First-principles data

HSE06+D3 run on ThTl₄Se₄ (#12) finished: enthalpy of formation = -0.94 eV/atom
PBEsol with the coupling to phonons run on Al5Si (P4/mmm) finished: Sommerfeld coefficient = 9.89 mJ/(mol K²)
Boltzmann equation in r2SCAN+U, with Ni's mass set to 209 run on NiBi₂O₆ (#136), temperature: 300, mass of: Ni, mass: 209.0 (remark: without scattering by spins) finished: lattice thermal conductivity along the b axis at room temperature (BTE, r2SCAN+U) with the atomic mass of one element modified = 11.54 W/m-K, phonon thermal conductivity in the c direction at room temperature from the BTE with r2SCAN+U force constants and an artificial mass for one element = 12.21 W/m-K
r2SCAN run on CuCoHf₂Ge₂ (#11), wavelength: 633, thickness: 10 finished: minimum ħω_p over polarizations = 1.33 eV, intermediate-to-maximum principal plasma frequency ratio = 0.87, 633 nm reflectivity = 50 %, negative of the ratio of the real to the imaginary part of the permittivity at 633 nm = 0.00, L* = 75, CIE a* = 1